{"formula": "GaInO2", "sg": "Ima2, #46", "xc": "DFT-r2SCAN", "net magnetization [μB/atom]": 0.00}
{"formula": "Mn7P6O24", "sg": "P-1, #2", "xc": "r2SCAN+U", "remark": "the magnetic order is undecided", "net magnetization [μB/atom]": 0.00}
{"formula": "Hf5N4", "sg": "P-3m1, #164", "xc": "DFT-r2SCAN", "net magnetization [μB/atom]": 0.00}
{"formula": "Th2Se3", "sg": "Pnma", "xc": "DFT-r2SCAN", "remark": "the magnetic order is undecided", "net magnetization [μB/atom]": 0.05}
{"formula": "Hg2AgBSe4", "sg": "Pmn21, #31", "xc": "r2SCANh", "net magnetization [μB/atom]": 0.00}
{"formula": "rock salt BaO", "sg": "Fm-3m, #225", "xc": "PBE0", "net magnetization [μB/atom]": 0.00}
{"formula": "SrNiPdBi2", "sg": "P4/nmm", "xc": "r2SCAN+rVV10", "net magnetization [μB/atom]": 0.00}
{"formula": "Pb2Pd3P", "sg": "P4132, #213", "xc": "DFT-r2SCAN", "net magnetization [μB/atom]": 0.00}
{"formula": "In3SbTe2", "sg": "Immm, #71", "xc": "DFT-r2SCAN", "net magnetization [μB/atom]": 0.00}
{"formula": "TiCuPS5", "sg": "P-1, #2", "xc": "DFT-r2SCAN", "net magnetization [μB/atom]": 0.00}
{"formula": "BiGdSr", "sg": "I4/mmm, #139", "xc": "r2SCAN+rVV10", "net magnetization [μB/atom]": 2.75}
{"formula": "Ba2GeSi3O10", "sg": "P21, #4", "xc": "DFT-r2SCAN", "net magnetization [μB/atom]": 0.00}
{"formula": "Hf2NiAl3", "sg": "R-3m", "xc": "DFT-r2SCAN", "net magnetization [μB/atom]": 0.00}
{"formula": "Sc2SiSe", "sg": "I41/amd, #141", "xc": "r2SCAN+rVV10", "net magnetization [μB/atom]": 0.00}
{"formula": "Al5Tm3O12 garnet", "xc": "HSE06+D3", "remark": "4f moments left out", "net magnetization [μB/atom]": 0.00}
{"formula": "Mn6SmGe6", "sg": "P6/mmm, #191", "xc": "DFT-r2SCAN", "remark": "4f moments left out", "net magnetization [μB/atom]": 0.00}
{"formula": "Ba2Lu2O5", "sg": "Ima2", "xc": "DFT-r2SCAN", "net magnetization [μB/atom]": 0.00}
{"formula": "TaLiSiO5", "sg": "P21/c, #14", "xc": "DFT-r2SCAN", "net magnetization [μB/atom]": 0.00}
{"formula": "K2Sr2Si2O7", "sg": "P-31m", "xc": "DFT-r2SCAN", "net magnetization [μB/atom]": 0.00}
{"formula": "ScBaLiS3", "sg": "Cmcm, #63", "xc": "DFT-r2SCAN", "net magnetization [μB/atom]": 0.00}
{"formula": "Sb4Te3Se3", "sg": "Cm, #8", "xc": "r2SCAN+rVV10", "net magnetization [μB/atom]": 0.00}
{"formula": "RhFeMn6", "sg": "P4/mmm, #123", "xc": "DFT-r2SCAN", "net magnetization [μB/atom]": 1.11}
{"formula": "Zn4TeS3", "sg": "R3m", "xc": "DFT-HSE06", "net magnetization [μB/atom]": 0.00}
{"formula": "Al2CaO4", "sg": "P21/m, #11", "xc": "B3LYP", "net magnetization [μB/atom]": 0.00}
{"formula": "Ga2Fe5Si", "sg": "C2/m, #12", "xc": "DFT-r2SCAN", "net magnetization [μB/atom]": 1.59}
{"formula": "HfCuRbSe3", "sg": "Cmcm, #63", "xc": "DFT-HSE06", "net magnetization [μB/atom]": 0.00}
{"formula": "GaCdAsS", "sg": "Pmm2, #25", "xc": "DFT-r2SCAN", "net magnetization [μB/atom]": 0.00}
{"formula": "Co15Mn2La2", "sg": "R-3m, #166", "xc": "DFT-r2SCAN", "net magnetization [μB/atom]": 1.66}
{"formula": "Tc3V4Ta", "sg": "Im-3m, #229", "xc": "DFT-r2SCAN", "net magnetization [μB/atom]": 0.00}
{"formula": "Mn4Ta2O9", "sg": "P-3c1", "xc": "DFT-r2SCAN", "net magnetization [μB/atom]": 0.00}
{"formula": "TiCd", "sg": "P4/nmm", "xc": "DFT-r2SCAN", "net magnetization [μB/atom]": 0.00}
{"formula": "Sr2Cu3O5", "sg": "Immm", "xc": "r2SCAN+U", "net magnetization [μB/atom]": 0.00}